When LaAuSb2 in P4/nmm is calculated with LDA, the bulk modulus B0 is 80 GPa.